DFT results

- reduced-density amorphous InGaZnO4 (ρ = 4.75 g cm⁻³), Ga atom (bonded to 4 O; 2.79 Å from the defect) at an O vacancy holding one H (charge +1; as H on metal; the missing O was bonded to 1 In and 2 Ga; nearest metals In at 2.0 Å, Ga at 2.7 Å, Ga at 2.9 Å, Zn at 3.2 Å and Zn at 3.3 Å): DFT (r2SCAN) (remark: such values missed their lab check; a learned potential made the glass; includes a lasting rearrangement of the glass) gallium-71 quadrupolar coupling C_Q 30.8 MHz, asymmetry parameter of the nuclear quadrupole interaction 0.71